Calculations on RbPtO2 in Cmcm with r²SCAN yield an E_coh with spin-orbit coupling of 3.95 eV atom⁻¹.
Calculations on Pb2OsF8 in P-1 with r2SCAN+rVV10 yield a formation enthalpy of -2.3 eV atom⁻¹.
Calculations on RbBaCrH6 in F-43m with r²SCAN yield a m*_DOS (electrons) of 1.8 mₑ, a N_c at 300 K of 6.3e+19 cm^-3, an E(next same-spin CB) − E(lowest CB) of 0.09 eV, a density of states effective mass of holes of 36 mₑ, an effective DOS N_v (T = 300 K) of 5.4e+21 cm^-3 and a splitting between the top valence band and the next same-spin band of 0.00 eV.
With r²SCAN, we obtain for Ca3Ni2Sn7 in Cmmm an average Bader volume of Ca of 15.0 Å3, an average Bader volume of Ni of 17.6 Å3 and an average Bader volume of Sn of 29.9 Å3.
Calculations on C7H2Ag2O6 in C2/c with r2SCAN+rVV10 yield an energy offset between the first and second valence bands of 0.00 eV.
With r²SCAN, we obtain for Sc5Rh6Cu in Immm a 3d orbital population per Sc atom (occupied states) of 1.8, a centre of gravity of the occupied Sc 3d states with respect to the Fermi energy of -2.61 eV, a 4d orbital population per Rh atom (occupied states) of 8.5, a centre of gravity of the occupied Rh 4d states with respect to the Fermi energy of -2.59 eV, a 3d orbital population per Cu atom (occupied states) of 9.7 and a centre of gravity of the occupied Cu 3d states with respect to the Fermi energy of -2.29 eV.
Calculations on SrMnN3 in Cmcm with r²SCAN yield a 3d orbital population per Mn atom (occupied states) of 5.4, a centre of gravity of the occupied Mn 3d states with respect to the Fermi energy of -3.09 eV, a 2p orbital population per N atom (occupied states) of 3.8 and a centre of gravity of the occupied N 2p states with respect to the Fermi energy of -5.33 eV.
Calculations on Pd4In3Al in R3 with r²SCAN yield a mean imaginary part of the interband dielectric function from 800 to 2500 nm of 33.
With r²SCAN, we obtain for Fe5Co2 in C2/m a volume magnetization μ_0M of 2.48 T and a spin polarization P at the Fermi energy of -34 %.
With r²SCAN, we obtain for ZrNi9Sn2 in P4/mmm a D(E_F) of 0.32 per eV per atom.
Calculations on In2AsP in P-4m2 with r2SCAN+rVV10 shifted to the HSE06 gap yield a long-wavelength index of refraction of 3.21, an optical dielectric constant of 10.3, a real refractive index (589 nm) of 3.60, a long-wavelength Δn of 0.003, a birefringence at a wavelength of 589 nm of 0.012 and an optical absorption edge at 1 μm⁻¹ (direct transitions only) of 0.95 eV.
Calculations on ZrRh5Si in P4/mmm with r²SCAN yield an electric field gradient (EFG) V_zz at zirconium nuclei of -0.28 ×10²¹ V/m², an EFG asymmetry (Zr) of 0.00, an absolute value of eQV_zz/h at the zirconium nucleus of 1.18 MHz, a highest Zr NQR frequency of 0.353 MHz, an electric field gradient (EFG) V_zz at silicon nuclei of 1.08 ×10²¹ V/m² and an EFG asymmetry (Si) of 0.00.
Calculations on Ti2V2Ru in I4/mmm with r2SCAN + spin-orbit coupling yield a magnetocrystalline anisotropy K of 0.070 MJ/m³ and a magnetic anisotropy energy (MAE) of 0.016 meV per magnetic atom.
With r²SCAN, we obtain for GdCoIn5 in P4/mmm an absolute value of eQV_zz/h at the cobalt nucleus of 6.60 MHz and a highest Co NQR frequency of 1.35 MHz.
Calculations on Tl2InGaSe4 in I-4 with r2SCAN+rVV10 yield a cell volume per atom of 29 Å^3/atom.
With r²SCAN, we obtain for FrPdAtO6 in P312 an average Bader volume of Fr of 41.8 Å3, an average Bader volume of Pd of 10.9 Å3, an average Bader volume of At of 12.2 Å3 and an average Bader volume of O of 15.9 Å3.